* uncovered (0001) face of cobalt, surface Co atom (bonded to 9 Co, and to N of the adsorbate; 0.1 Å above the adsorbate-free surface's top heavy atom; one of 3 alike) beside the adsorbed product of the step Ti(NMe2)4 → Ti(NMe2)3* + NMe2*, adsorption density 1.19 nm⁻²: RPBE ΔSCF on r2SCAN+rVV10 geometries (remark: its lab check passed, but had no case like this; its calibration, in a metal, may not carry over; the product may have lower forms; about the mean of a spin-split line) binding energy of the Co 2p3/2 photoemission line (zero at the Fermi level, calibrated using one measured line) 778.20 eV